Computed values

Formula	Symmetry	System	Method	Result
FeCoPt	C2/m	+1% biaxial strain in the (100) plane	LDA	net magnetic moment μ 1.51 μB/atom
rhombohedral HfO$_{6}$SnZn$_{2}$	R3	-	PBEsol	hole effective mass (harmonic mean over directions) 2.909 mₑ